First-principles data

Ge in fcc Cu at the Σ = 11 symmetric tilt boundary, GB plane (113), rotation axis [1$\bar{1}$0], most stable site, one solute atom per 0.85 nm²
functional: r2SCAN meta-GGA
distance between the germanium solute and its closest copper neighbor: 2.39 Å
atoms-in-molecules (AIM) charge of the Ge solute atom: -0.03 e
volume of the Voronoi polyhedron around the Ge solute: 12.1 Å³